Calculated properties

orthorhombic Cu2SiS3 [Imm2] | Slack's formula on r2SCAN's elastic constants | Slack-model lattice thermal conductivity κ_L at room temperature 6.1 W/(m K); vs experimental value: Cu2SiS3 (high-temperature form, Cmc21): thermal conductivity = 2.3 W/(m K) (300 K)